First-principles data

Crystal & Space group & System & Functional & Remark & Result & measured \\
\hline
In3AlGaN2Sb3 & Cm, #8 & - & SevenNet-l3i5 (machine-learned potential) & doubtful: it relaxed to a cell whose proportions differ from the given one's by over 8% & formation energy from the elements 0.03 eV/atom & - \\
ordered SrBr0.5I1.5 & P3m1, #156 & - & BLYP+D3 & - & m_e* 0.69 m_0 & - \\
AlB3N4 & Imm2, #44 & at 1 GPa & r²SCAN & doubtful & directional harmonic mean hole mass ⟨1/m_h*⟩⁻¹ 1.133 m_0 & - \\
ordered Ge0.125Si0.875 & P-43m, #215 & -2.25% biaxial strain in the (001) plane, other dimensions held & GGA-PBEsol & - & strain energy 14.26 meV/atom; average in-plane normal stress (+ tensile, − compressive) -5.255 GPa & - \\
LaLuGeI2 & - & 2D sheet, +2.4% biaxial strain in its plane & GGA-PBE & - & directional harmonic mean hole mass ⟨1/m_h*⟩⁻¹ 0.445 m_0 & - \\
NiFe & Pmmn, #59 & +1% biaxial strain in the (001) plane & GGA-PBEsol & - & a-axis length 2.529 Å; lattice constant b 3.436 Å; c 5.031 Å; mass per unit volume 8.699 g/cm^3; avg. NN distance r_NN 2.446 Å; shortest bond length from Fe to its first coordination sphere 2.446 Å & unstrained NiFe (tetrataenite, P4/mmm): density 8.28 g/cm³ \\
indium monosulfide & R3m, #160 & - & PBE+D3(BJ) & - & mass per unit volume 4.658 g/cm^3; avg. NN distance r_NN 2.533 Å; a-axis length 3.879 Å; c 24.11 Å; average S-site bond length (3 nearest neighbors) 2.533 Å & InS (orthorhombic, Pnnm): density 5.2 g/cm³ (298 K) \\
orthorhombic BTO & - & +1% biaxial strain in the (010) plane & GGA-PBEsol & - & largest O–ligand distance in the first coordination shell 2.009 Å; lattice strain perpendicular to the (010) planes -0.412 % & - \\